- Ba2AgAs in Fm-3m: r2SCAN (remark: without LO-TO splitting) highest phonon wavenumber at q = 0 (without LO–TO splitting) 95 cm-1
- K2FeGeTe4 in I-42m, uniaxially strained by -0.5% along [001]: PBEsol (remark: without LO-TO splitting) highest phonon wavenumber at q = 0 (without LO–TO splitting) 244 cm-1
- LaSnSbS6 in P312: r2SCAN (remark: without LO-TO splitting) highest phonon wavenumber at q = 0 (without LO–TO splitting) 341 cm-1
- Mo2ReSSe5 in Cm, ε_biax = -2.4% in the (001) plane, all other strains zero: r2SCAN+D3(BJ) (remark: without LO-TO splitting) highest phonon wavenumber at q = 0 (without LO–TO splitting) 392 cm-1
- CsPbBr3 (cesium lead tribromide) in I4/mcm: PBEsol (remark: without LO-TO splitting) highest phonon wavenumber at q = 0 (without LO–TO splitting) 155 cm-1
- Ba2TaO4 in I4/mmm, at 6 GPa: SevenNet-0 (machine-learned potential) (remark: without LO-TO splitting) highest phonon wavenumber at q = 0 (without LO–TO splitting) 534 cm-1
- α-calcium dihydride: PET-OMAD-S (machine-learned potential) (remark: without LO-TO splitting) highest phonon wavenumber at q = 0 (without LO–TO splitting) 1130 cm-1
- Y2ZrScP2 in Immm, +1.6% biaxial strain in the (001) plane: PET-OMAD-S (machine-learned potential) (remark: without LO-TO splitting) highest phonon wavenumber at q = 0 (without LO–TO splitting) 263 cm-1
- Ba3Mg2As4 in C2/m, at 3 GPa: r2SCAN (remark: without LO-TO splitting) highest phonon wavenumber at q = 0 (without LO–TO splitting) 285 cm-1
- B5N4P in I-4: PET-OMat-S (machine-learned potential) (remark: without LO-TO splitting) highest phonon wavenumber at q = 0 (without LO–TO splitting) 1065 cm-1
- NbNiSn in F-43m, under 1.5 GPa pressure: PBEsol (remark: without LO-TO splitting) highest phonon wavenumber at q = 0 (without LO–TO splitting) 228 cm-1
- Ta2CuPdAl2 in C2/m: EAM (force field) (remark: doubtful: it relaxed to a cell whose proportions differ from the given one's by over 8%; without LO-TO splitting) highest phonon wavenumber at q = 0 (without LO–TO splitting) 434 cm-1